According to optB88-vdW//rev-vdW-DF2, the reaction Pt(CH3)3(Cp)* → Pt(cyclo[CCHCHCHCH])(CH3)3* + H* on Si-terminated PtSi(011) (axes b < a < c) precovered with 3.8 CH3 per nm² (1.58 nm² cell) (remark: the same calculation in rev-vdW-DF2 missed its lab check on clean surfaces' barriers; it binds differently on the clean surface) has an energy of the transition state less that on the clean surface, both relative to the gas of -0.40 eV.
According to rev-vdW-DF2 on r²SCAN+rVV10 geometries, the reaction Si-N + H2 → Si-H + H-N of one molecule with one Si-N bond in a-Hf2Si2O5N2 (3 typical bonds, averaged) (remark: barely checked against measurements; a learned potential made the glass; probably about 0.2 eV too low, to judge by coupled cluster on molecules; the search is unsure in glasses with a metal; many such bonds gave no path; at some sites the attacked bond doesn't fully break; at some sites a higher saddle may lie on the way) has a transition-state energy (relative to the free gas and the empty glass) of 2.58 eV and an activation barrier (from the molecule's lowest state beside the bond) of 2.42 eV.
According to r²SCAN, an SnS-type monolayer of Ge2SSe (Ge and S above, Ge and Se below) (in a form with the cell's two metals shifted opposite ways, on the polar form's lattice) (remark: not checked against measurements; the gap closes away from the polar form, so it's sensitive to the k-mesh) has an energy relative to the polar form of 240.43 meV per 4-atom cell.
At the GGA-PBEsol level, C atoms randomly occupying interstitial sites in Ni2Si [Pnma] (6.2 defects per 100 lattice sites) shows a density of states at the Fermi level of 0.44 states/(eV atom).